DFT results

compound & case & method & remark & quadrupole coupling C_Q of ¹⁷O [MHz] \\
\hline
glassy InGaZnO$_4$ & O atom (bonded to 1 In, 2 Ga and 1 Zn; 3.01 Å from the defect) at interstitial H (charge +1; as a hydroxyl; nearest metals Ga at 2.4 Å, Ga at 2.7 Å, Zn at 2.7 Å, Ga at 2.8 Å and Ga at 3.2 Å) & LAK on r2SCAN geometries & such values missed their lab check; a learned potential made the glass; includes a lasting rearrangement of the glass & -2.76 \\